Computed values

According to DFT (r2SCAN), Ca_Sr in SrCuO2 (space group #63) (1-in-8 replacement) has a lattice parameter along the a axis of 3.563 Å, a unit cell dimension b of 16.07 Å, a c-axis lattice parameter of 3.920 Å, an average nearest-neighbor distance at the 7-coordinate dopant site of 2.522 Å and a change in average atomic volume of -1.568 %. According to PET-OMat-S (machine-learned potential), Hf3Fe2In (space group #123) has a G_VRH of 50.98 GPa, an isotropic Young's modulus in the Voigt–Reuss–Hill (VRH) scheme of 133.4 GPa, an elastic stiffness constant C11 of 241.6 GPa, an elastic stiffness constant C12 of 55.55 GPa, an elastic stiffness constant C13 of 75.83 GPa and an elastic stiffness constant C33 of 160.9 GPa. According to DFT-LDA, the (11-20) face of Zr4RuAlC2 (space group #187) (thickness t = 6.5 Å) (remark: doubtful: it includes the strain energy of another functional's geometry) has a specific surface energy of 2.20 J m-2. According to r²SCAN+rVV10, a neutral Cs vacancy (18-fold site) in Cs3Li3As2 (space group R-3m) (32-atom cell) has a calculated widest DOS gap near the Fermi level EF of 1.421 eV and a calculated ε(lowest unoccupied) − ε(highest occupied) of 0.000 eV. At the hybrid DFT (HSE06) level, neutral O_i in W2Pt3Pd (space group #25) (36 atoms/cell) shows an average DOS within approximately ±0.4 eV of the Fermi level of 0.406 states/eV per atom. According to DFT (r2SCAN), neutral Ru_Sc in ScTaRuIr (space group #216) (32 atoms/cell) has an average DOS within approximately ±0.4 eV of the Fermi level of 0.638 states/eV per atom. According to DFT (PBEsol), La2Pd4Al3Si (space group #115) has an average DOS within approximately ±0.4 eV of the Fermi level of 0.643 states/eV per atom. According to HISS, the (110) surface of MgCdSSe (space group P4/mmm) (16.3 Å film) (remark: doubtful: this k-mesh is coarse for a metal) has an electron affinity of 4.41 eV. At the DFT (r2SCAN) level, neutral V_Ge (next to 6 Pt and 2 Si) in Pt7PdGe2Si6 (space group #6) (32 atoms/cell) shows an average DOS within approximately ±0.4 eV of the Fermi level of 0.238 states/eV per atom. At the DFT (r2SCAN) level, Sb substituting for Bi in BiInMn2O6 (space group R3) (1 in 4) shows a lattice parameter along the a axis of 5.416 Å, a c-axis lattice parameter of 14.20 Å, an average nearest-neighbor distance at the 6-coordinate dopant site of 2.033 Å and a change in average atomic volume of 2.337 %. At the HLE16 level, S_Sb (site 7 of 7) in In4Al3Sb7 (space group #8) (1-in-21 replacement) shows a calculated ε(lowest unoccupied) − ε(highest occupied) of 0.000 eV. At the r²SCAN+rVV10 level, In_Ge (site 3 of 7) in ordered Sn0.4375Ge0.4375Si0.125 (space group #156) (1-in-21 replacement) shows an energy of substitution of 0.49 eV. At the r²SCAN+rVV10 level, the (11-20) face of La2NiTiO6 (space group #148) (thickness t = 11.1 Å) (remark: not the ground state) shows an electron affinity of 3.45 eV. At the PET-OMat-S (machine-learned potential) level, alpha-RbN3 shows a heat of formation of -0.23 eV per atom. Experimentally, it has a formation enthalpy of -0.29 kJ/mol. At the rev-vdW-DF2 level, ordered In0.5Ga0.5Se0.75Te0.25 (space group #6) shows a heat of formation of -0.44 eV per atom. According to hybrid DFT (HSE06), a neutral I vacancy (site 1 of 6) in InAlI4 (space group P21/m) (24-atom cell) has a calculated widest DOS gap near the Fermi level EF of 1.237 eV, a calculated ε(lowest unoccupied) − ε(highest occupied) of 1.237 eV, a total spin moment ms of the cell of 1 μB and a maximum site-projected spin moment of 0.137 μB. At the DFT-LDA level, Os2B3 (space group P63/mmc) shows an average DOS within approximately ±0.2 eV of the Fermi level of 0.162 states/eV per atom. At the DFT (r2SCAN) level, LaRuIn (space group P-62m) shows a lattice parameter along the a axis of 7.496 Å, a c-axis lattice parameter of 4.242 Å, a density of 8.561 g/cm^3, an average nearest-neighbor distance ⟨dNN⟩ of 2.921 Å and a minimum atomic pair distance r_min of 2.804 Å. According to DFT (r2SCAN), a neutral Pt-on-Fe antisite in MnFe2PtNi12 (space group I4/mmm) (32-atom cell, from the pure elements) has a formation energy of 0.29 eV. According to optB88-vdW, the (100) face of HfTa2Ge2 (space group #127) (thickness t = 13.9 Å) has an average DOS within approximately ±0.2 eV of the Fermi level of 0.580 states/eV per atom. According to SG4, Sn substituting for Ga (next to 1 P and 3 Sb) in Ga8P3As2Sb3 (space group P3m1) (1 in 24) (remark: doubtful: it includes the strain energy of another functional's geometry) has an energy of substitution of 1.14 eV. According to WC, Ta_Hf in HfGe2 (space group #153) (1-in-9 replacement) (remark: doubtful: it includes the strain energy of another functional's geometry) has an energy of substitution of 0.59 eV. At the optPBE-vdW level, neutral Pd_Si (next to 4 Co, 4 Pd and 1 Pt) in Co2PtPdSi2 (space group #99) (24 atoms/cell) shows an average DOS within approximately ±0.4 eV of the Fermi level of 0.917 states/eV per atom, a degree of spin polarisation around EF of -21.93 %, a total spin moment ms of the cell of 4.356 μB and a maximum site-projected spin moment of 0.855 μB. At the DFT (PBEsol) level, Au5In2Sb2 (space group #164) shows a lowest zone-center optical phonon frequency (negative if imaginary) of 38.12 cm^-1.